| formula | space group | system | theory | result |
|---|---|---|---|---|
| Pd5As2Se8 | C2/c | temperature: 600, bands: hse06, doping: 19 | r2SCAN's bands fitted to HSE06's (with spin-orbit coupling) | band gap of the bands used, in HSE06 with spin-orbit coupling, negative for an overlap 0.70 eV |
| BaSrSbI | R3m | - | DFT-r2SCAN | calculated band gap 1.41 eV |